We ran r2SCAN on In3MnFe2O9 (Cmcm) and found that its net magnetization is 0.00 μ_B/atom.